First-principles data

formula; space group; case; method; remark; result
Ba₅O₁₄SrTi₄; No. 38; at 1.5 GPa; PBEsol; doubtful; directional harmonic mean hole mass ⟨1/m_h*⟩⁻¹ 1.293 m_0
CsF₆In₂K; No. 146; +2.4% biaxial strain in the (10-10) plane; LDA; doubtful; directional harmonic mean hole mass ⟨1/m_h*⟩⁻¹ 1.619 m_0
Ga₂S₃; No. 8; -0.8% uniaxial strain along [001]; LMBJ; doubtful; directional harmonic mean hole mass ⟨1/m_h*⟩⁻¹ 1.354 m_0
C₆H₂₂Br₄N₂Sn; No. 2; at 2 GPa; vdW-DF-cx; -; directional harmonic mean hole mass ⟨1/m_h*⟩⁻¹ 2.194 m_0
CuS₂Y; No. 156; -; mBJ; -; directional harmonic mean hole mass ⟨1/m_h*⟩⁻¹ 1.152 m_0
Mg2Zn3Se5; Imm2; -; mTASK; -; directional harmonic mean hole mass ⟨1/m_h*⟩⁻¹ 0.494 m_0
N₁₀Ta₃V₃; No. 38; +1% biaxial strain in the (001) plane; r2SCAN; -; "directional harmonic mean hole mass ⟨1/m_h*⟩⁻¹ 0.504 m_0; strain-induced change in total energy 2.355 meV atom⁻¹; mean in-plane normal stress in the tension-positive convention 3.451 GPa"
C₆H₄F₈N₂O₆; No. 2; +0.8% biaxial strain in the (100) plane; r²SCAN+rVV10; doubtful; directional harmonic mean hole mass ⟨1/m_h*⟩⁻¹ 5.227 m_0